Calculated properties

amorphous Ta50N32O18 with one Ta atom replaced by K, mean value over the sites sampled; r2SCAN (remark: not checked against measurements; a learned potential made the glass); substitution energy (against bulk K and bulk Ta) 3.10 eV
c-BN, missing boron atom paired with nitrogen-site oxygen, charge 0, spin 1, about C3v symmetry, nucleus: B with 4 N at 1.51 to 1.58 Å, 1.51 Å from the atom with the most spin, mean of 3 alike; PBEsol on HSE06 geometries; isotropic ¹¹B hyperfine coupling a -6.04 MHz; axial ¹¹B hyperfine coupling b (A∥ = a + 2b) 1.01 MHz; quadrupole coupling eQVzz/h of ¹¹B -0.50 MHz; net spin on the atom (in its Voronoi cell) -0.002 electrons